Computed values

Mg3Hg2STe4 in R3m, +2% uniaxial strain along [1-100]; PET-OMat-S (machine-learned potential); energy relative to the unstrained cell: 1.595 meV/atom; uniaxial stress, positive in tension: 0.758 GPa
AlCsAsH in P3m1, +1.6% biaxial strain in the (0001) plane; PET-OMat-S+D3(BJ) (machine-learned potential); energy relative to the unstrained cell: 3.045 meV/atom; mean in-plane stress, positive in tension: 1.200 GPa
Mg2Pb3Se5 in R-3m, -1% biaxial strain in the (11-20) plane; MACE-MPA-0 (machine-learned potential); energy relative to the unstrained cell: 1.397 meV/atom; mean in-plane stress, positive in tension: -0.864 GPa
GaCd2AgS4 in Pmn21, -2.4% uniaxial strain along [001]; PET-OMAD-S+D3(BJ) (machine-learned potential); energy relative to the unstrained cell: 3.004 meV/atom; uniaxial stress, positive in tension: -1.771 GPa
MoW5Nb4 in P4/mmm, -2.4% uniaxial strain along [100], other dimensions held; PET-OMat-S (machine-learned potential); energy relative to the unstrained cell: 11.92 meV/atom; uniaxial stress, positive in tension: -9.738 GPa
Al3InNb12 in Pmmm, +1.5% uniaxial strain along [010], other dimensions held; DFT (PBEsol); energy relative to the unstrained cell: 2.315 meV/atom; uniaxial stress, positive in tension: 3.811 GPa
Au2Pd10SeS in I4/mmm, +2% uniaxial strain along [001], other dimensions held; DFT (PBEsol) (remark: doubtful: two programs disagree under PBEsol); energy relative to the unstrained cell: 4.215 meV/atom
Ga5IrZr in P4/mmm, +2% biaxial strain in the (001) plane, other dimensions held; r2SCAN meta-GGA (remark: doubtful); energy relative to the unstrained cell: 10.63 meV/atom